Simulation summary

crystal & symmetry & system & functional & remark & formation energy [eV] \\
\hline
KAgCdS2 & P2/c & neutral S interstitial, 30-atom cell, from the pure elements & HSE06 & - & 0.59 \\
CoSrSi & #129 & neutral missing silicon atom, supercell size: 24 atoms, reference: pure elements & LDA & doubtful: it includes the strain energy of another functional's geometry & 3.54 \\